DFT results

one S atom on free-standing monolayer 1H-MoS2 with two S vacancies, one in each face and as close as they can be
functional: rev-vdW-DF2 on r2SCAN+rVV10 geometries
remark: r2SCAN+rVV10 missed the one such barrier measured; bonds of the sheet break open; changing places with one of the sheet's atoms may be far easier; partly strain, at r2SCAN+rVV10's lattice constant
energy at the translocation transition state referenced to the gas-phase atom: -3.18 eV
transition-state energy for passing through, relative to an adatom on the pristine sheet: -1.05 eV